When Na3O4Ru (C2/m, #12) (T = 600 K) is calculated with r²SCAN, the phonon frequency below which 50% of the heat is carried is 69 cm-1 and the phonon frequency below which 90% of the heat is carried is 278 cm-1.